First-principles data

Formula & System & Method & Remark & Result \\
\hline
amorphous SiO2 surface with 1.4 free OH/nm² & etch step (*O)3Si(OH) + HF(g) + H2O(g) → (*O)2SiF(OH) + *OH + H2O(g) (HF breaking the Si-O back bond, with H2O as the proton's relay), four-coordinate Si site, Si-O = 1.62/1.63/1.65/1.66 Å in the initial state, 1.66 Å bond dissociates, 1.45 nm² periodic cell & HSE06-D3(BJ)//r2SCAN+rVV10 with a ωB97M-V cluster correction & r2SCAN+rVV10 missed its lab check on barriers; a lower adsorbed state, with the proton already passed, may exist; one patch of a glass that a learned potential made; one site of one small amorphous model; the surface is metastable, as it has a lower form & activation barrier (from the adsorbed state) 0.58 eV \\
the aqueous cleavage of the Si-O bond of Si(NH2)(OH)2-OSiH3 (a cluster model of silicon oxynitride) by OH⁻ & 3 further explicit waters, etchant at 1 mol/L, associative path & ωB97M-V/SMD//B3LYP-D4 & this method missed its lab check & Gibbs energy of the reactant complex relative to the separated reactants (25 °C) -5.8 kJ/mol; Gibbs energy of the first transition state relative to the separated reactants (Si-O forms and H transfer, 25 °C) 37.9 kJ/mol; Gibbs energy of the intermediate relative to the separated reactants (adduct, 25 °C) 8.2 kJ/mol; Gibbs energy of the second transition state relative to the separated reactants (Si-O breaks, 25 °C) 23.4 kJ/mol; Gibbs energy of the product complex relative to the separated reactants (25 °C) -11.1 kJ/mol \\